Crystal & Space group & Functional & Heat of formation [eV per atom] \\
\hline
CeRu4B4 & I41/acd & r2SCAN & -0.56 \\
cubic Zn₂In & Fd3̄m, No. 227 & r2SCAN & 0.10 \\